Computed values

crystal; system; method; remark; initial-state O 1s binding-energy shift (relative to its element's mean in the defect-free film) [eV]; initial-state O 1s binding-energy shift (relative to the same atom without the defect) [eV]
amorphous InGaZnO4 with a low mass density of 5.53 g cm⁻³; "O atom (bonded to 1 In, 2 Ga and 1 Zn; to 1 In, 1 Ga and 1 Zn without the defect; 2.29 Å from the defect) at interstitial H (charge -1; as a hydroxyl; nearest metals Ga at 2.4 Å, Zn at 2.5 Å, Ga at 2.7 Å, In at 2.9 Å and Zn at 3.0 Å)"; DFT-r2SCAN; "not checked against measurements; a learned potential made the glass; metals trap two of the electrons, and in HSE06 such forms are almost never as stable as charge +1; includes a lasting rearrangement of the glass; without the cell's charged background, about 0.2 eV higher per unit of positive charge; with the core hole its sign may differ"; -0.44; 0.00
amorphous mixed oxide of indium, gallium and zinc in the atomic proportions 3:1:1; "O atom (bonded to 3 In and 1 Zn; 3.65 Å from the defect) at interstitial H (charge +1; as a hydroxyl; nearest metals In at 2.6 Å, In at 2.7 Å, Zn at 2.9 Å, In at 2.9 Å and In at 3.1 Å)"; DFT-r2SCAN; "not checked against measurements; a learned potential made the glass; without the cell's charged background, about 0.2 eV higher per unit of positive charge; with the core hole its sign may differ"; -0.65; 0.09
amorphous mixed oxide of indium, gallium and zinc in the atomic proportions 4:2:3; "O atom (bonded to 3 In and 1 Zn; 3.75 Å from the defect) at interstitial H (charge -1; as H on metal; nearest metals In at 1.7 Å, In at 2.1 Å, Zn at 2.9 Å, Ga at 3.0 Å and In at 3.1 Å)"; DFT-r2SCAN; "not checked against measurements; a learned potential made the glass; usually not the lowest form at this charge; without the cell's charged background, about 0.2 eV higher per unit of positive charge; with the core hole its sign may differ"; -0.37; -0.19
amorphous mixed oxide of indium, gallium and zinc in the atomic proportions 10:1:1; "O atom (bonded to 3 In; 2.47 Å from the defect) at interstitial H (charge +1; as a hydroxyl; nearest metals In at 2.5 Å, In at 2.6 Å, In at 2.6 Å, In at 2.9 Å and In at 3.1 Å)"; DFT-r2SCAN; "not checked against measurements; a learned potential made the glass; without the cell's charged background, about 0.2 eV higher per unit of positive charge; with the core hole its sign may differ"; 0.07; 0.07
amorphous mixed oxide of indium, gallium and zinc in the atomic proportions 3:1:2; "O atom (bonded to 1 In, 1 Ga and 1 Zn; 3.17 Å from the defect) at interstitial H (charge -1; as H on metal; nearest metals Zn at 1.8 Å, In at 1.9 Å, In at 2.8 Å, Zn at 3.1 Å and Ga at 3.3 Å)"; DFT-r2SCAN; "not checked against measurements; a learned potential made the glass; usually not the lowest form at this charge; without the cell's charged background, about 0.2 eV higher per unit of positive charge; with the core hole its sign may differ"; -0.30; -0.02
amorphous mixed oxide of indium, gallium and zinc in the atomic proportions 1:3:6; "O atom (bonded to 1 Ga and 3 Zn; to 1 In, 1 Ga and 2 Zn without the defect; 3.60 Å from the defect) at interstitial H (charge -1; as a hydroxyl; nearest metals Zn at 2.4 Å, Zn at 2.5 Å, Zn at 2.6 Å, Ga at 2.6 Å and Zn at 3.0 Å)"; DFT-r2SCAN; "not checked against measurements; a learned potential made the glass; metals trap two of the electrons, and in HSE06 such forms are almost never as stable as charge +1; includes a lasting rearrangement of the glass; without the cell's charged background, about 0.2 eV higher per unit of positive charge; with the core hole its sign may differ"; 0.33; 0.23
amorphous In-Ga-Zn oxide (In:Ga:Zn = 2:1:2); "O atom (bonded to 1 In and 2 Ga; 2.43 Å from the defect) at interstitial H (charge -1; as H on metal; nearest metals In at 1.8 Å, In at 2.0 Å, In at 3.0 Å, Ga at 3.0 Å and Zn at 3.2 Å)"; DFT-r2SCAN; "not checked against measurements; a learned potential made the glass; usually not the lowest form at this charge; without the cell's charged background, about 0.2 eV higher per unit of positive charge; with the core hole its sign may differ"; 0.06; -0.09